Simulation summary

| compound | symmetry | system | theory | remark | result |
|---|---|---|---|---|---|
| NaZrS<sub>2</sub> | R-3m, #166 | (11-20) surface, thickness t = 3.6 Å | DFT (PBEsol) | - | work function 3.45 eV |
| Ca<sub>2</sub>NBr | R-3m, #166 | (11-20) surface, thickness t = 7.3 Å | DFT (LDA) | doubtful: it includes the strain energy of another functional's geometry | surface energy 0.95 J/m² |